Task: estimate the LAK on r2SCAN geometries result for an In atom (bonded to 5 O; 3.16 Å from the defect) at an O vacancy holding one H (charge +1; as H on metal; the missing O was bonded to 1 In, 1 Ga and 1 Zn; nearest metals Zn at 1.9 Å, In at 2.2 Å, Zn at 2.7 Å, Ga at 2.9 Å and In at 3.2 Å) in low-density amorphous InGaZnO4 (5.24 g/cm³) (remark: such values missed their lab check, which had only other elements; a learned potential made the glass).
Answer: ¹¹⁵In NQCC (C_Q) 160 MHz